DFT results

Formula, Space group, System, Theory, Typical dNN(Ti–Ti) [Å], Typical separation of Ti from its nearest Al neighbour [Å], Typical dNN(Al–Al) [Å]
Al2Ti, Cmmm, "randomly placed Ti vacancies, 6.2 per 100 lattice sites, or 19% of the Ti sites", GGA-PBEsol, 2.94, 2.71, 2.71